Calculated properties

Within DFT-r2SCAN, CuK<sub>2</sub>P [Cmcm, #63] is found to have a D<sub>calc</sub> of 2.75 g/cm³ and an energy relative to competing phases of -33 meV atom⁻¹.
AlTa<sub>3</sub>Zr<sub>2</sub> [R-3c, #167] was studied in DFT-r2SCAN, where its D<sub>calc</sub> equals 10.60 g/cm³, its energy relative to competing phases equals 109 meV atom⁻¹, its cohesion energy equals 6.57 eV per atom and its density of states at the Fermi level equals 0.98 per eV per atom.
Au<sub>2</sub>PbCl<sub>8</sub> [I422, #97] was studied in r2SCAN+rVV10, where its D<sub>calc</sub> equals 5.05 g/cm³, its energy relative to competing phases equals -16 meV atom⁻¹ and its cohesion energy equals 2.68 eV per atom.
Within r2SCAN+rVV10, AlGa<sub>2</sub>Ca [I4<sub>1</sub>/amd, #141] is found to have a D<sub>calc</sub> of 4.19 g/cm³, a cohesion energy of 3.49 eV per atom and a density of states at the Fermi level of 0.337 per eV per atom.
Within DFT-r2SCAN, SnSc<sub>2</sub>P [R-3m, #166] is found to have a D<sub>calc</sub> of 4.58 g/cm³, an energy relative to competing phases of 31 meV atom⁻¹, a cohesion energy of 4.84 eV per atom and a density of states at the Fermi level of 0.36 per eV per atom.
Within DFT-r2SCAN, BiAgLi<sub>6</sub>O<sub>6</sub> [R-3m, #166] is found to have a D<sub>calc</sub> of 5.20 g/cm³, an energy relative to competing phases of 36 meV atom⁻¹ and a cohesion energy of 3.86 eV per atom.
Within DFT-r2SCAN, Ta<sub>3</sub>C<sub>2</sub>S<sub>2</sub> [P-3m1, #164] is found to have a D<sub>calc</sub> of 10.20 g/cm³, an energy relative to competing phases of 59 meV atom⁻¹, a cohesion energy of 7.33 eV per atom and a density of states at the Fermi level of 0.50 per eV per atom.
Within DFT-r2SCAN, ReGaBi<sub>2</sub>O<sub>8</sub> [Pm, #6] is found to have a D<sub>calc</sub> of 7.22 g/cm³ and a cohesion energy of 4.77 eV per atom.
LaY2Ag3 [P-3m1] was studied in DFT-r2SCAN, where its D<sub>calc</sub> equals 7.03 g/cm³, its energy relative to competing phases equals 17 meV atom⁻¹, its cohesion energy equals 3.75 eV per atom and its density of states at the Fermi level equals 0.66 per eV per atom.
WPoOCl<sub>6</sub> [C2, #5] was studied in r2SCAN+rVV10, where its D<sub>calc</sub> equals 4.41 g/cm³, its energy relative to competing phases equals 47 meV atom⁻¹ and its cohesion energy equals 3.57 eV per atom.
PtCs<sub>2</sub>Cl<sub>3</sub>F<sub>3</sub> [R3m, #160] was studied in r2SCAN+rVV10, where its D<sub>calc</sub> equals 4.47 g/cm³, its energy relative to competing phases equals 49 meV atom⁻¹ and its cohesion energy equals 3.55 eV per atom.
Pb<sub>2</sub>TlSbS<sub>4</sub> [Cm, #8] was studied in DFT-r2SCAN, where its D<sub>calc</sub> equals 6.57 g/cm³, its energy relative to competing phases equals 23 meV atom⁻¹ and its cohesion energy equals 3.28 eV per atom.
Within DFT-r2SCAN, MnWP<sub>2</sub> [P-3m1, #164] is found to have a D<sub>calc</sub> of 9.06 g/cm³, an energy relative to competing phases of 54 meV atom⁻¹, a cohesion energy of 4.95 eV per atom and a density of states at the Fermi level of 0.38 per eV per atom.
RbNb3S6 [P-3m1] was studied in DFT-r2SCAN, where its D<sub>calc</sub> equals 3.66 g/cm³, its energy relative to competing phases equals 16 meV atom⁻¹, its cohesion energy equals 5.14 eV per atom and its density of states at the Fermi level equals 0.49 per eV per atom.
chalcopyrite InAuTe<sub>2</sub> was studied in r2SCAN+rVV10, where its D<sub>calc</sub> equals 7.18 g/cm³, its energy relative to competing phases equals 40 meV atom⁻¹, its cohesion energy equals 3.11 eV per atom and its density of states at the Fermi level equals 0.00 per eV per atom.
Sn<sub>5</sub>Nb<sub>3</sub>Rb<sub>2</sub>I [P-6m2, #187] was studied in DFT-r2SCAN, where its D<sub>calc</sub> equals 4.92 g/cm³, its cohesion energy equals 3.84 eV per atom and its density of states at the Fermi level equals 0.435 per eV per atom.